Computed values

interstitial O near the interface of SiO$_2$ with Al$_{0.25}$Ga$_{0.75}$N of either polarity, 0.3 Å into the amorphous SiO2 from interface 2, the N face, (000-1), of Al0.25Ga0.75N against SiO2, bonded to 1 Ga + 1 O + 1 Si at charge +2, bonded to 1 Ga + 1 Si at charge -2 by r2SCAN meta-GGA (remark: one site in one model; a metastable level in HSE06; the defect moves or rebonds away from this site; its depth differs with its charge; the same calculation in HSE06 missed its lab check) → (0/-1) charge transition level above the VBM of Al$_{0.25}$Ga$_{0.75}$N 2.44 eV